FeZrSb (Pnma) / r2SCAN / enthalpy of formation: -0.43 eV atom⁻¹
HoLiO₂ (I4₁/amd) / r2SCAN / enthalpy of formation: -3.19 eV atom⁻¹
PbPt₂Pd₇ (Cmmm) / PBE / enthalpy of formation: -0.10 eV atom⁻¹
CrSrHO₂ (P4₂/mmc) / r2SCAN+rVV10 / enthalpy of formation: -2.16 eV atom⁻¹
RhSiAs (Pmn2₁) / r2SCAN+rVV10 / enthalpy of formation: -0.50 eV atom⁻¹
LiScTe2 (I-42d) / r2SCAN+rVV10 / enthalpy of formation: -1.17 eV atom⁻¹
FeF₂ (P3̄m1) / r2SCAN+U+rVV10 / enthalpy of formation: -2.46 eV atom⁻¹ [expt.: FeF2 (P42/mnm): formation enthalpy -168.7 kcal/mol, or -2.439 eV/atom (298 K)]
BiHg₂Eu (Fm3̄m) / r2SCAN+rVV10 / enthalpy of formation: -0.50 eV atom⁻¹
Sn₃FeMn₂ (Cmmm) / PBE / enthalpy of formation: -0.01 eV atom⁻¹
Re3Be2Si4 (Fddd) / r2SCAN / enthalpy of formation: -0.36 eV atom⁻¹
Hg₂Li₂O₃ (Fmm2), no spin / r2SCAN / enthalpy of formation: -1.13 eV atom⁻¹
VZrF₆ (P4/mmm) / r2SCAN+U / enthalpy of formation: -3.60 eV atom⁻¹
CuRbF₄ (P4/nmm) / r2SCAN / enthalpy of formation: -2.20 eV atom⁻¹
Ni₁₂Ti₃Zr (Pnnm) / r2SCAN / enthalpy of formation: -0.45 eV atom⁻¹
Ho₂O₃ (R3̄c) / optB86b-vdW / enthalpy of formation: -3.75 eV atom⁻¹ [expt.: Ho2O3 (C-type, Ia-3): formation enthalpy -1880.7 kJ/mol (298 K)]
BeMgH₄ (I4̄) / r2SCANh / enthalpy of formation: -0.15 eV atom⁻¹